Computed values

Crystal & Symmetry & Case & Functional & Remark & Result \\
\hline
cubic yttrium oxide & Ia3̄, #206 & La_Y, 8a site, CN = 6 (O), d_avg = 2.28 Å & r2SCAN with HSE06 band edges & - & maximum stable charge state, q_max 0.00 e \\
2H-tungsten disulfide & P6₃/mmc, #194 & Fe_W & r2SCAN+rVV10 with HSE06 band edges & a charge may not be stable; this method missed its lab check & maximum stable charge state, q_max 1 e; lowest stable charge state q -3 e \\
As2Se3 & C2/m & interstitial Al & r2SCAN+rVV10 with HSE06 band edges & a lower state may be missing; a further charge may be stable; a charge may not be stable; this method missed its lab check & maximum stable charge state, q_max 3 e; lowest stable charge state q 1 e \\
wurtzite aluminum nitride & - & Co_Al & r2SCAN with HSE06 band edges & this method missed its lab check & maximum stable charge state, q_max 2 e \\
HZO (HfZrO₄) & Cmmm, #65 & Er_Zr & r2SCAN with HSE06 band edges & a further charge may be stable; this method missed its lab check & maximum stable charge state, q_max 0.00 e; lowest stable charge state q -1 e \\
indium gallium zinc oxide (ZnInGaO₄) & R3m, #160 & Rh_In & hybrid DFT (HSE06) & a charge may not be stable & maximum stable charge state, q_max 2 e \\
rhombohedral molybdenum disulfide & - & Taᵢ & hybrid DFT (HSE06) & a lower state may be missing; a further charge may be stable; this method missed its lab check & maximum stable charge state, q_max 3 e; lowest stable charge state q 0.00 e \\
CuAu-ordered GaAlAs2 & P-4m2 & Co on Al's site, an ordered alloy & hybrid DFT (HSE06) & this method missed its lab check & maximum stable charge state, q_max 0.00 e; lowest stable charge state q -1 e \\
zinc-blende GaAs & F-43m & Sr on Ga's site & DD-RSH-CAM & a lower state may be missing; a charge may not be stable; a further charge may be stable; this method missed its lab check & maximum stable charge state, q_max 1 e \\
galena (PbS) & Fm-3m & interstitial Ta & r2SCAN+rVV10 with HSE06 band edges & a lower state may be missing; a further charge may be stable; this method missed its lab check & maximum stable charge state, q_max 5 e; lowest stable charge state q 0.00 e \\
ferroelectric orthorhombic zirconia & - & Kᵢ & hybrid DFT (HSE06) & a lower state may be missing; the carriers may be the host's own; a further charge may be stable; this method missed its lab check & maximum stable charge state, q_max 1 e; lowest stable charge state q 0.00 e \\
hexagonal lanthanum oxide & P3̄m1, #164 & Ti_La & hybrid DFT (HSE06) & a further charge may be stable; this method missed its lab check & maximum stable charge state, q_max 1 e \\